β-trisilicon tetranitride, lead at the silicon position, charge -1, spin 1/2, about Cs symmetry, nucleus: Pb with 4 N at 2.12 to 2.15 Å, part of the defect and with the most spin by r2SCAN on HSE06 geometries (remark: this charge is never the stable one; the isotropic part lacks core polarization) → isotropic ²⁰⁷Pb hyperfine coupling a 33796 MHz, axial ²⁰⁷Pb hyperfine coupling b (A∥ = a + 2b) -28.9 MHz